DFT results

Crystal & Symmetry & System & Method & Result \\
\hline
BaTiS3 & C2/m & on the lattice of BaHfS3 & PBEsol & lowest optical phonon at the zone centre (negative if imaginary) -160.7 cm⁻¹ \\
S$_2$SeSn$_3$ & C2/m, monoclinic & - & PET-MAD-S 1.6 (machine-learned potential) & highest zone-centre vibration of the computed cell 192.2 cm⁻¹ \\
Pb4Mg2S3Se3 & C2/m & - & r2SCAN & formation energy -0.9 eV per atom \\
NbV$_5$ & P$\bar{3}$m1, trigonal & - & r2SCAN & calculated band gap 0.0 eV \\